## NiRhAs6 (C2/m, monoclinic)
r2SCAN meta-GGA results
closest Ni–As contact distance: 2.39 Å
closest Rh–As contact distance: 2.44 Å